## Bi₂F₇ [P2₁/m, no. 11]
r2SCAN+rVV10 results
nearest neighbours (Bi–F): 2.00 Å

## Sr₄SbAt₅ [C2/m, no. 12]
r2SCAN+rVV10 results
nearest neighbours (Sr–Sb): 3.24 Å
nearest neighbours (Sr–At): 3.37 Å